compound; case; functional; average volume per atom [A^3/atom]
CuAu-ordered Ga₀.₅Al₀.₅N; +1.5% [001] uniaxial strain; revTPSS; 11